DFT results

Q: What does PBEsol0 give for rhombohedral Bi$_{2}$S$_{3}$ (R$\bar{3}$m, #166)?
A: The calculated minimum vertical band gap is 1.901 eV.
As measured, Bi2S3 (Pnma) has a smallest direct gap of 1.7 eV (electrodeposited film).